* 4H-carborundum, Ta at an interstitial site, 4H polytype, charge 0, spin 1/2, about C3v symmetry, nucleus: C with 4 Si at 1.87 to 1.89 Å, 5.03 Å from the atom with the most spin, mean of 3 alike: DD-PBE0 on HSE06 geometries isotropic ¹³C hyperfine coupling a 12.0 MHz, axial ¹³C hyperfine coupling b (A∥ = a + 2b) 0.57 MHz, net spin on the atom (in its Voronoi cell) 0.006 electrons